compound	case	theory	remark	result
gaseous Si(CH2Ph)(OMe)3	name: (benzyl)trimethoxysilane	G0W0@ωB97X-D3(BJ)//ωB97X-D3(BJ)	-	binding energy of occupied level 1, counted from the highest, with levels of like energy grouped 8.6 eV; binding energy of occupied level 2, counted from the highest, with levels of like energy grouped 9.1 eV; binding energy of occupied level 3, counted from the highest, with levels of like energy grouped 10.7 eV; binding energy of occupied level 4, counted from the highest, with levels of like energy grouped 11.0 eV; binding energy of occupied level 5, counted from the highest, with levels of like energy grouped 11.5 eV; binding energy of occupied level 6, counted from the highest, with levels of like energy grouped 12.0 eV
gaseous InH3(C2H4)	name: (ethylene)trihydridoindium	G0W0@ωB97X-D3(BJ)//ωB97X-D3(BJ)	-	binding energy of occupied level 1, counted from the highest, with levels of like energy grouped 10.2 eV
gaseous SnMeF	name: fluoro(methyl)tin	G0W0@ωB97X-D3(BJ)//ωB97X-D3(BJ)	-	binding energy of occupied level 1, counted from the highest, with levels of like energy grouped 9.0 eV
gaseous SiF(NMe2)2	name: bis(dimethylamido)fluorosilicon	G0W0@ωB97X-D3(BJ)//ωB97X-D3(BJ)	not checked against measurements	binding energy of occupied level 1, counted from the highest, with levels of like energy grouped 7.7 eV; binding energy of occupied level 2, counted from the highest, with levels of like energy grouped 9.0 eV; binding energy of occupied level 3, counted from the highest, with levels of like energy grouped 9.1 eV; binding energy of occupied level 4, counted from the highest, with levels of like energy grouped 9.8 eV; binding energy of occupied level 5, counted from the highest, with levels of like energy grouped 12.5 eV; binding energy of occupied level 6, counted from the highest, with levels of like energy grouped 13.3 eV
gaseous GaH3(py)	name: trihydrido(pyridine)gallium	G0W0@ωB97X-D3(BJ)//ωB97X-D3(BJ)	-	binding energy of occupied level 1, counted from the highest, with levels of like energy grouped 9.7 eV
gaseous Ir(MeCp)	name: (methylcyclopentadienyl)iridium	G0W0@ωB97X-D3(BJ)//ωB97X-D3(BJ)	not checked against measurements	binding energy of occupied level 1, counted from the highest, with levels of like energy grouped 6.4 eV; binding energy of occupied level 2, counted from the highest, with levels of like energy grouped 6.4 eV; binding energy of occupied level 3, counted from the highest, with levels of like energy grouped 7.2 eV; binding energy of occupied level 4, counted from the highest, with levels of like energy grouped 7.5 eV; binding energy of occupied level 5, counted from the highest, with levels of like energy grouped 7.9 eV; binding energy of occupied level 6, counted from the highest, with levels of like energy grouped 8.3 eV
gaseous Mo(iPrCp)H	name: hydrido(isopropylcyclopentadienyl)molybdenum	G0W0@ωB97X-D3(BJ)//ωB97X-D3(BJ)	not checked against measurements; a ground state's spin is unsure	binding energy of occupied level 1, counted from the highest, with levels of like energy grouped 6.2 eV; binding energy of occupied level 2, counted from the highest, with levels of like energy grouped 7.0 eV; binding energy of occupied level 3, counted from the highest, with levels of like energy grouped 7.1 eV; binding energy of occupied level 4, counted from the highest, with levels of like energy grouped 7.3 eV; binding energy of occupied level 5, counted from the highest, with levels of like energy grouped 9.1 eV; binding energy of occupied level 6, counted from the highest, with levels of like energy grouped 9.4 eV
gaseous TaCl5(PMe3)	name: pentachloro(trimethylphosphine)tantalum	G0W0@ωB97X-D3(BJ)//ωB97X-D3(BJ)	not checked against measurements	binding energy of occupied level 1, counted from the highest, with levels of like energy grouped 9.9 eV; binding energy of occupied level 2, counted from the highest, with levels of like energy grouped 10.5 eV; binding energy of occupied level 3, counted from the highest, with levels of like energy grouped 11.2 eV; binding energy of occupied level 4, counted from the highest, with levels of like energy grouped 12.4 eV; binding energy of occupied level 5, counted from the highest, with levels of like energy grouped 12.4 eV; binding energy of occupied level 6, counted from the highest, with levels of like energy grouped 12.9 eV
gaseous MoO(NH2)	name: amidooxomolybdenum	G0W0@ωB97X-D3(BJ)//ωB97X-D3(BJ)	not checked against measurements	binding energy of occupied level 1, counted from the highest, with levels of like energy grouped 7.8 eV; binding energy of occupied level 2, counted from the highest, with levels of like energy grouped 8.6 eV; binding energy of occupied level 3, counted from the highest, with levels of like energy grouped 9.1 eV; binding energy of occupied level 4, counted from the highest, with levels of like energy grouped 10.4 eV; binding energy of occupied level 5, counted from the highest, with levels of like energy grouped 10.9 eV; binding energy of occupied level 6, counted from the highest, with levels of like energy grouped 11.7 eV
gaseous Cu(acac)(PH3)	name: (acetylacetonato)(phosphine)copper	G0W0@ωB97X-D3(BJ)//ωB97X-D3(BJ)	not checked against measurements	binding energy of occupied level 1, counted from the highest, with levels of like energy grouped 7.8 eV; binding energy of occupied level 2, counted from the highest, with levels of like energy grouped 8.0 eV; binding energy of occupied level 3, counted from the highest, with levels of like energy grouped 8.6 eV; binding energy of occupied level 4, counted from the highest, with levels of like energy grouped 9.1 eV; binding energy of occupied level 5, counted from the highest, with levels of like energy grouped 9.4 eV; binding energy of occupied level 6, counted from the highest, with levels of like energy grouped 10.1 eV
gaseous AlH2(NEtMe)	name: (ethylmethylamido)dihydridoaluminium	G0W0@ωB97X-D3(BJ)//ωB97X-D3(BJ)	-	binding energy of occupied level 1, counted from the highest, with levels of like energy grouped 8.8 eV
gaseous Ru(dmbd)(CO)	name: carbonyl(2,3-dimethylbutadiene)ruthenium	G0W0@ωB97X-D3(BJ)//ωB97X-D3(BJ)	not checked against measurements	binding energy of occupied level 1, counted from the highest, with levels of like energy grouped 7.5 eV; binding energy of occupied level 2, counted from the highest, with levels of like energy grouped 7.6 eV; binding energy of occupied level 3, counted from the highest, with levels of like energy grouped 8.0 eV; binding energy of occupied level 4, counted from the highest, with levels of like energy grouped 8.7 eV; binding energy of occupied level 5, counted from the highest, with levels of like energy grouped 9.7 eV; binding energy of occupied level 6, counted from the highest, with levels of like energy grouped 10.8 eV